First-principles data

a Fm-3m PbS(100)/P6_3mc CdS(10-10) heterostructure, fit 3 was studied in r²SCAN+rVV10 with HSE06 band edges, where its valence-band edge of PbS above that of CdS equals 1.54 eV and its conduction-band edge of PbS above that of CdS equals -0.210 eV.
a Pnma Sr2Sn(001)/R-3 CaSnO3(10-14) heterostructure was studied in r²SCAN+rVV10 with HSE06 band edges, where its valence-band edge of Sr2Sn above that of CaSnO3 equals 4.47 eV and its conduction-band edge of Sr2Sn above that of CaSnO3 equals 0.196 eV.